Formula	Space group	Method	Remark	ω_max(Γ) [cm^-1]
Zr₂Co₂NiPd	C2/m	r²SCAN	without LO-TO splitting	319